Calculated properties

Q: What does detailed balance with unit sticking on r²SCAN+rVV10//rev-vdW-DF2 give for Al(C2H5)2Cl adsorbed on Al-terminated Ni2Al3(10-11) (remark: the same calculation in rev-vdW-DF2 missed its lab check on binding energies)?
A: The lg(k_des/s⁻¹) at T = 200 °C is -2.6, the lg(k_des/s⁻¹) at T = 300 °C is 0.8 and the lg(k_des/s⁻¹) at T = 400 °C is 3.2.

Task: estimate the HSE06 result for the (N_O–Al_Zr) defect complex in m-ZrO₂ (charge +3, spin 1/2, on the O site with 3 Zr at a mean 2.09 Å, about C1 symmetry, nucleus: O with 1 N at 1.35 Å and 2 Zr at 2.19 to 2.31 Å, 1.35 Å from the atom with the most spin).
Answer: ¹⁷O isotropic hyperfine coupling constant -11.1 MHz, ¹⁷O anisotropic HFCC A_aniso (A∥ = A_iso + 2A_aniso) -20.8 MHz, eQV_zz/h at the ¹⁷O nucleus -12.8 MHz, quadrupole asymmetry parameter 0.55, atomic spin population (Voronoi partitioning) 0.109 electrons and Ns↑ − Ns↓ in the atom's PAW sphere 0.002 electrons

Task: estimate the r²SCAN result for an In atom (bonded to 5 O; 3.81 Å from the defect) at an O vacancy (charge +2; the missing O was bonded to 4 In; nearest metals In at 2.4 Å, In at 2.4 Å, In at 2.4 Å, In at 2.5 Å and In at 3.1 Å) in In₂O₃ (amorphous) (remark: such values missed their lab check, which had only other elements; a learned potential made the glass).
Answer: ¹¹⁵In C_Q 198 MHz and η (EFG) 0.28

Task: estimate the r²SCAN-D4/SMD//B3LYP-D4 with 12 explicit outer waters result for the aqueous half-reaction [WO2F2(OH)(H2O)]⁻ + H⁺ + e⁻ ⇌ [WOF2(OH)2]⁻ + H2O (remark: the method's mean absolute error on like measurements is 0.30 V).
Answer: standard reduction potential on the SHE scale -0.92 V

Task: estimate the HSE06 result for interstitial Rh in monoclinic HfO2 (P21/c) (in its lowest form at each charge) (remark: not checked against measurements).
Answer: formation energy relative to the unstrained crystal at -1.5% hydrostatic volume strain, charge -1, Fermi energy at the valence band edge 185 meV, formation energy relative to the unstrained crystal at +1.5% hydrostatic volume strain, charge -1, Fermi energy at the valence band edge -161 meV, strain-induced shift in formation energy under -2% in-plane biaxial strain on (001), q = -1, EF = E_VBM 520 meV, strain-induced shift in formation energy under +2% in-plane biaxial strain on (001), q = -1, EF = E_VBM -422 meV, formation energy relative to the unstrained crystal at -1% strain under [100] uniaxial stress, charge -1, Fermi energy at the valence band edge 75 meV and formation energy relative to the unstrained crystal at +1% strain under [100] uniaxial stress, charge -1, Fermi energy at the valence band edge -71 meV

Task: estimate the PBE0-D3(BJ) on r²SCAN+rVV10 geometries result for the reaction Si-H + H2 → Si-H + H2 of one molecule with one Si-H bond in amorphous hydrogenated silicon carbonitride (a-SiCN:H) containing 21 at.% hydrogen (Si₄₆N₃₂C₂₆H₂₈ model) (at a representative 1.49 Å Si–H bond, with the attacked Si coordinated by 1 H, 2 N and 1 C, and the leaving H by 1 Si) (remark: not checked against measurements; the glass is a bond-switching model; this glass's gap and easiest reactions may be those of defects).
Answer: initial-state energy (molecule next to the bond) referenced to the free gas and the bare glass -0.17 eV

Q: What does RPBE give for bcc Mo (perfect crystal) (0 K tensile loading normal to (110), laterally clamped and unsheared, slip excluded by the minimal cell, tension-positive convention)?
A: The normal stress σ at a strain of 0% is -0.2 GPa, the normal stress σ at a strain of 3% is 10.5 GPa, the normal stress σ at a strain of 6% is 19.0 GPa, the normal stress σ at a strain of 9% is 25.8 GPa, the normal stress σ at a strain of 12% is 30.9 GPa and the normal stress σ at a strain of 15% is 34.6 GPa.

Task: estimate the RPBE//rev-vdW-DF2 result for the bond-breaking step (CH₃)₃CNH₂* → CH₃C(CH₂)(CH₃)NH₂* + hydrogen adatom on rhodium (111) with a preadsorbed CH₂CHCH₂ density of 3.0 nm⁻² (1.01 nm² of surface per periodic cell) (remark: the layer rearranges into a higher form than its reference, and a lower one may exist; the reactant is unbound in this method, so this means little).
Answer: forward activation barrier from the adsorbed reactant 1.38 eV